Simulation summary

compound	symmetry	functional	result
RbSb2Cl7	P-1	HSE06 hybrid DFT	calculated least direct gap 4.32 eV; calculated band gap with spin-orbit coupling 4.13 eV; calculated least direct gap with spin-orbit coupling 4.24 eV
K2SiO3	P21/c	HSE06 hybrid DFT	calculated least direct gap 5.55 eV; calculated band gap with spin-orbit coupling 5.55 eV